Calculated properties

## Ba₂AsI [R3̄m, No. 166]
HSE06 results
calculated band gap: 1.81 eV

## V₁₃Re₂ [P1̄, No. 2], (104) facet
r2SCAN results
workfunction: 3.71 eV

## lanthanum scandium gallium garnet [Ia3̄d, No. 230]
r2SCAN results
crystal density: 5.67 g/cm³
E_compound − E_competing phases: -36 meV atom⁻¹
cohesive energy Ec: 6.35 eV atom⁻¹

## Mg₃OsO₆ [R3̄, No. 148]
Meep, on r²SCAN results
wire-grid polarizer extinction ratio at 248 nm: 4.5 dB
optical transmission through the wire-grid polarizer (WGP) at 248 nm: 64 %

## Cd₂Ge₂AsP₃ [C2, No. 5]
phonons at Γ and the response to a field (r²SCAN) results
DC dielectric constant specified in the AMSET settings: 14.0
effective phonon energy for polar optical scattering: 34 meV

## CaAl₂Si₆O₁₆ [P1, No. 1]
r2SCAN results
crystal density: 2.45 g/cm³
E_compound − E_competing phases: 42 meV atom⁻¹
cohesive energy Ec: 6.38 eV atom⁻¹

## In5PbSb3Te [P1]
Boltzmann equation in r²SCAN+rVV10 results
coherence fraction κC/(κP + κC) at room temperature in vdW-corrected r2SCAN: 2.65 %
mode-averaged phonon linewidth normalized by frequency at room temperature in r2SCAN with van der Waals corrections: 1.7 %

## Y₃In₂Ga₃O₁₂ [Ia3̄d, No. 230], temperature: 300
Boltzmann equation in PET-MAD, on a structure that the potential relaxed and DFT didn't results
coherence (tunnelling) conductivity normalised to total κL at room temperature (BTE, MLIP force constants): 16.54 %
four-phonon scattering fraction for heat-carrying phonons at room temperature (BTE, MLIP): 2.8 %
MLIP-BTE mean free path Λ50 at 50% thermal conductivity accumulation at room temperature: 84.7 nm
BTE-calculated a-axis lattice thermal conductivity κL at room temperature using a machine learning potential (MLP): 6.02 W m-1 K-1
lattice thermal conductivity κb at room temperature from BTE calculations with an ML potential: 6.02 W m-1 K-1
lattice thermal conductivity κL in the c direction at room temperature from the phonon BTE with a machine learning interatomic potential: 6.02 W m-1 K-1

## YSAG (yttrium scandium aluminum garnet), (100) facet
r2SCAN results
remark: may be polar
specific surface energy: 1.95 J/m²

## CuMg₄O₂(AsO₄)₂ [P1̄, No. 2]
r²SCAN+U results
modulus of elasticity in shear: 39 GPa
elastic modulus: 97 GPa

## NaInSe₂ [R3̄m, No. 166]
r2SCAN results
ε∞: 6.48

## Hg₅O₂F₅ [C2/m, No. 12]
r²SCAN+rVV10 results
cell volume per atom: 14.9 Å³ per atom

## Sr₃SbBr₃ [Pm3̄m, No. 221]
r²SCAN+rVV10 results
bulk elastic modulus: 30 GPa

## Ag4O3 [I41/amd]
HSE06 results
cell volume per atom: 16.2 Å³ per atom

## Hf₂Co [I4/mcm, No. 140]
r2SCAN results
magnetic moment: 0.00 μ_B/atom

## sp-beryllium phosphorus nitride
HSE06 results
calculated lowest direct bandgap: 5.31 eV
crystal density: 4.04 g/cm³
E_compound − E_competing phases: 228 meV atom⁻¹

## Al2S3 [R-3c]
PBEsol, with HSE06's band energies results
percentage of hole resistivity due to acoustic phonon scattering (rounded to the nearest 5%): 5 %
τm (holes): 20 fs
hole mobility μh along the tetragonal, trigonal or hexagonal c axis: 32 cm²/(V s)
mobility of holes along the most favourable axis, computed using full matrix elements: 46 cm²/(V s)
magnitude of the thermoelectric power α for hole doping of 10¹⁸ cm⁻³ within that model: 560 uV/K
hole DOS effective mass from the HSE06 band structure: 2.66 m_e

## CdAlSbTe [R3m, No. 160]
DD-RSH-CAM with spin-orbit coupling results
calculated band gap: 1.62 eV

## copper zinc silicon sulfide [Pmn2₁, No. 31], temperature: 300
HSE06 results
largest principal value of the lattice thermal conductivity tensor at room temperature (HSE06, phonon BTE): 6.87 W m-1 K-1
HSE06-BTE average κ_lat at room temperature with no isotope scattering: 6.25 W m-1 K-1
4-phonon scattering normalised by total scattering for heat-transporting modes at room temperature (phonon Boltzmann equation, HSE06 hybrid DFT): 13.5 %
cutoff MFP giving half of the total lattice thermal conductivity at room temperature by the BTE with the HSE06 hybrid functional: 166.7 nm
a-axis lattice thermal conductivity at room temperature (BTE, HSE06): 6.53 W m-1 K-1
HSE06-BTE κl ∥ b at room temperature: 5.24 W m-1 K-1

## ScHf₃N₄ [Pm3̄m, No. 221]
r2SCAN results
formation enthalpy: -2.01 eV atom⁻¹

## Ta₅W₂ [I4/mmm, No. 139], (105) facet
r2SCAN results
specific surface energy: 2.99 J/m²

## vanadium arsenide [Cmcm, No. 63]
r2SCAN results
fraction of the positive contribution to thermal expansion canceled by modes with negative Grüneisen parameters at room temperature (r2SCAN): 0.00 %
orientationally averaged coefficient of linear thermal expansion αL at room temperature from fully quasiharmonic r²SCAN calculations: 11.5 10⁻⁶/K
Young's modulus times the square of the r2SCAN mean linear thermal expansion coefficient at room temperature: 23.0 J/(m³ K²)

## Zr₅CuPb₃ [P6₃/mcm, No. 193]
the Boltzmann equation for a metal (on r²SCAN's electron-phonon coupling, with PBEsol's spin-orbit correction) results
r2SCAN electron mean free path at room temperature, including any spin-orbit correction: 2.3 nm
intrinsic (phonon-limited) resistivity ρe-ph at room temperature (r²SCAN plus SOC correction, if any): 95.52 uOhm cm
ρ(300 K) for 8 nm × 8 nm wire (r2SCAN, SOC-corrected where applicable): 47.4 uOhm cm
electron transport relaxation time τtr at room temperature (Drude model, r2SCAN, incl. any SOC correction): 7.5 fs
maximum-to-minimum directional resistivity ratio: 5.75
phonon-limited electrical resistivity at room temperature in the lowest-resistivity direction: 42.92 uOhm cm

## Y₃SbSe₂ [Immm, No. 71]
Eliashberg theory (on r²SCAN's linear response, with PBEsol's spin-orbit correction) results
r2SCAN electronic specific heat coefficient γ, including any spin-orbit correction: 8.93 mJ/(mol K²)
Tc (anisotropic Eliashberg, r2SCAN, any SOC correction included): 0.9 K
EPC constant λ: 0.48
isotropic Eliashberg Tc (r2SCAN, SOC-corrected where applicable): 0.8 K
clean-limit London penetration depth (r2SCAN, with any spin-orbit correction): 48 nm
coherence length ξ of the defect-free superconductor from r2SCAN, with any correction for spin-orbit interaction: 912 nm